{"formula": "a single Mo adatom at a close-packed step of W(110)", "xc": "r2SCAN+rVV10", "remark": "the slab's magnetism may be an artefact", "closest W contact distance at the base of the step [Å]": 2.42, "adatom Bader charge at the step's foot [e]": -0.07, "unsigned Hirshfeld atomic spin moment at the foot of the step [Bohr magnetons]": 0.00}